We ran r2SCAN on Ca2LaZn2 (P4/mbm) and found that its nearest neighbours (Zn–Zn) is 2.45 Å, its nearest neighbours (La–Zn) is 3.06 Å and its nearest neighbours (Ca–Zn) is 3.33 Å.
When FrRbAs3 (Fmmm) is calculated with r2SCAN+rVV10, the nearest neighbours (As–As) is 2.39 Å, the nearest neighbours (Rb–As) is 3.58 Å and the nearest neighbours (Fr–As) is 3.82 Å.
When GdTaSi (P4/nmm) is calculated with r2SCAN, the nearest neighbours (Ta–Si) is 2.71 Å and the nearest neighbours (Gd–Si) is 2.99 Å.
We ran r2SCAN on holmium nitride (Fm-3m) and found that its nearest neighbours (Ho–N) is 2.43 Å.
We ran r2SCAN+rVV10 on (Br3)(AsF6) (P-1) and found that its nearest neighbours (As–F) is 1.72 Å and its nearest neighbours (Br–Br) is 2.30 Å.
When MoNi12Ge3 (P4/mmm) is calculated with r2SCAN, the nearest neighbours (Ni–Ge) is 2.46 Å, the nearest neighbours (Ni–Ni) is 2.50 Å and the nearest neighbours (Mo–Ni) is 2.51 Å.
We ran r2SCAN on Ca3Pd8Pt (R-3m) and found that its nearest neighbours (Pd–Pd) is 2.65 Å, its nearest neighbours (Pd–Pt) is 2.68 Å and its nearest neighbours (Ca–Pd) is 3.06 Å.
We ran r2SCAN on CaLa2Ni4Ga2 (C2/m) and found that its nearest neighbours (Ni–Ga) is 2.38 Å, its nearest neighbours (Ca–Ni) is 2.82 Å and its nearest neighbours (La–Ni) is 2.88 Å.